Computed values

Task: estimate the HSE06 ΔSCF on r2SCAN+rVV10 geometries result for an O atom (in CH2O2; bonded to H and C; donating an H bond to O) of reacted HCOOH (turned into C2H5O2 (with CH3 from the slab, on Si)) on amorphous SiO2 with 2.1 OSiMe3 and 2.1 OH per nm² (coverage 0.69 per nm²) (remark: its lab check passed, but had no case like this; one small patch, and a learned potential made the glass; the surface is metastable, as it has a lower form; other products may be lower).
Answer: O 1s XPS peak position on a binding-energy scale zeroed at the adsorbate-free surface's vacuum level and calibrated with one measured line 537.39 eV and ΔBE(O 1s) vs. the substrate peak -0.16 eV